Calculated properties

According to PBEsol on HSE06 geometries, a nearest-neighbor Va_O–Mg_Zr pair in monoclinic ZrO₂ (charge +1, spin 1/2, on the O site with 3 Zr at a mean 2.09 Å, about C1 symmetry, nucleus: Zr with 7 O at 2.03 to 2.27 Å, 2.21 Å from the atom with the most spin) (remark: this charge is never the stable one; the isotropic part is numerically unsure by about 3 MHz; the isotropic part lacks core polarization) has an a_iso(⁹¹Zr) of 6.92 MHz.